{"formula": "In4SbTe3", "sg": "I4/mmm", "xc": "r2SCAN", "cell volume per atom [Å3/atom]": 29.6}
{"formula": "orthorhombic Ti₇VMo₄Co₄", "sg": "Amm2, orthorhombic", "case": "mid pair", "xc": "HSE12s", "remark": "doubtful: it includes the strain energy of another functional's geometry", "pair interaction energy (negative = attractive) [eV]": 0.108}
{"formula": "Ca₂YGa₆", "case": "(10-10)-oriented slab, t_film ≈ 13 Å, surface ∥ parent {11-20}_hex, Cd replacing the outermost Ca", "xc": "LDA", "vacuum work function [eV]": 4.75}
{"formula": "LaPd₄In₂", "case": "(101)-oriented slab, with a thickness of about 9 Å, orientation given in the ordered crystal's own axes", "xc": "r2SCAN", "electronic density of states near the Fermi level (within about 0.2 eV) [states/eV per atom]": 0.438}
{"formula": "monoclinic Ag₃SbS₂Se₂", "sg": "C2, monoclinic", "xc": "r2SCAN", "length of lattice vector a [Å]": 13.07, "cell length b [Å]": 5.900, "c [Å]": 5.977}
{"formula": "tetragonal CaHf₂Ir₂", "sg": "I4/mmm, tetragonal", "case": "(100) facet, 8.8 Å thick film", "xc": "r²SCAN+SOC", "vacuum work function [eV]": 3.49}
{"formula": "monoclinic Zr₇TaC₄N₄", "sg": "Pm, monoclinic", "xc": "r2SCAN", "length of lattice vector a [Å]": 7.797, "cell length b [Å]": 3.214, "c [Å]": 7.864, "conventional-cell β [degrees]": 90.52}
{"formula": "tetragonal Co₃PdNi₂", "sg": "P4/mmm, tetragonal", "xc": "HISS", "electronic density of states near the Fermi level (within about 0.2 eV) [states/eV per atom]": 0.436, "spin polarisation near the Fermi level [%]": -52.75, "max. atomic spin moment m_s [μB]": 2.291}
{"formula": "tetragonal ordered Mg₀.₆₂₅Cd₀.₃₇₅S", "sg": "P-4, tetragonal", "case": "copper-for-cadmium substitution (site 1 of 2), 1-in-6 replacement", "xc": "HSE06", "theoretical widest band gap in the vicinity of the Fermi level [eV]": 2.707, "theoretical highest occupied to lowest unoccupied eigenvalue gap [eV]": 0.000, "total magnetic moment per cell [μB]": 1, "max. atomic spin moment m_s [μB]": 0.383}
{"formula": "monoclinic Cs₂SrZn₂S₄", "sg": "C2/m, monoclinic", "case": "(010) facet, 4.1 Å thick film", "xc": "r2SCAN", "surface energy σ [J/m2]": 0.45}
{"formula": "rhombohedral SrCa₈Pd₆", "sg": "R-3, rhombohedral", "case": "(11-20) facet, 8.6 Å thick film", "xc": "SCAN+rVV10", "remark": "doubtful: it includes the strain energy of another functional's geometry", "surface energy σ [J/m2]": 0.85}
{"formula": "Ca2Pt3InGa4", "sg": "C222", "case": "Ge substituting for Ga (site 1 of 3), 1 in 12", "xc": "PBEsol", "substitutional energy [eV]": 0.20}
{"formula": "tetragonal Y₄Rh₃Pd", "sg": "P4/mmm, tetragonal", "case": "neutral vacant rhodium site (site 1 of 3), 32-atom host supercell", "xc": "HSE06", "electronic density of states near the Fermi level (within about 0.4 eV) [states/eV per atom]": 0.427}
{"formula": "orthorhombic BaMgTe₂O₇", "sg": "Ama2, orthorhombic", "case": "bismuth-for-tellurium substitution (4-fold site), 1-in-12 replacement", "xc": "HISS", "remark": "doubtful: the cell isn't fully relaxed", "theoretical widest band gap in the vicinity of the Fermi level [eV]": 3.072, "theoretical highest occupied to lowest unoccupied eigenvalue gap [eV]": 1.780, "total magnetic moment per cell [μB]": 1, "max. atomic spin moment m_s [μB]": 0.169}
{"formula": "Li2UF8", "sg": "I4/mmm", "xc": "PBEsol", "cell volume per atom [Å3/atom]": 12.4}
{"formula": "triclinic Ta₉As₂Te₁₆", "sg": "P1, triclinic", "case": "well-separated dopants", "xc": "r²SCAN+D3(BJ)", "remark": "doubtful: the cells may differ in a second way, such as a distortion that only some of them made, so their differences needn't come from the stated change", "pair interaction energy (negative = attractive) [eV]": 0.119}